La3Ti2N3O4 [I-4m2] by LAK -> directionally averaged hole effective mass (harmonic mean) 0.620 m0